First-principles data

We ran r2SCAN on CdZn$_{2}$S$_{2}$Se (C222) and found that its computed direct band gap is 1.407 eV. We ran r2SCAN on CuPS (Pnma) and found that its formation enthalpy is -0.3 eV per atom. We ran HSE06 on InAl5GaP4Sb3 (Cm) and found that its computed VBM–CBM gap is 1.0 eV. When Al$_{3}$PAs$_{2}$ (Imm2) (-3% biaxial strain in the (001) plane) is calculated with PBEsol (remark: without LO-TO splitting), the highest-frequency Γ mode without LO–TO splitting is 433 1/cm. We ran OFR2 on Be$_{3}$CdZn$_{2}$Te$_{6}$ (P3m1) and found that its formation enthalpy is -0.4 eV per atom. We ran vdW-DF-cx on MoRe$_{8}$ (I4/mmm) (remark: doubtful: it includes the strain energy of another functional's geometry) and found that its formation enthalpy is 0.3 eV per atom. When Mg$_{2}$CdZnTe$_{4}$ (P$\bar{4}$2m) is calculated with r2SCAN, the density is 4.665 g/cm3, the mean nearest-neighbour distance is 2.724 angstrom, the a-axis lattice constant is 6.405 angstrom, the lattice constant c is 6.393 angstrom and the mean bond length between the Te site and its 4 nearest neighbours is 2.773 angstrom. When TaRuAu (I4mm) is calculated with r2SCAN, the a-axis lattice constant is 3.311 angstrom, the lattice constant c is 8.936 angstrom, the density is 16.24 g/cm3, the mean nearest-neighbour distance is 2.699 angstrom and the avg. distance from Ta to its 14 NNs is 2.947 angstrom. When SnPbCl2I2 (P-1) is calculated with LDA, the mixing energy relative to PbClI and SnClI in the C2/m structure is -0.117 meV atom⁻¹, the directionally averaged hole effective mass (harmonic mean) is 1.447 m_e and the maximum zone-centre vibrational frequency of the computational cell is 199.7 1/cm. We ran PBEsol on Hf$_{2}$ZrNbN$_{4}$ (P$\bar{6}$m2) and found that its formation enthalpy is -1.7 eV per atom. When NbNi2 (Fd-3m) is calculated with MACE-MPA-0 (machine-learned potential), the volume is 13 Å3/atom. We ran HSE03+SOC on Y$_{2}$AgCu$_{3}$ (P4mm) and found that its computed VBM–CBM gap is 0.0 eV.